compound & system & functional & net Hirshfeld charge on the Pt atom [e] & integrated spin density on the Pt atom (Hirshfeld partitioning) \\
\hline
gaseous Pt(CO)3(py)⁻ & doublet, in loosely held pieces, anion of: tricarbonyl(pyridine)platinum & ωB97X-D3(BJ) & -0.04 & 0.19 \\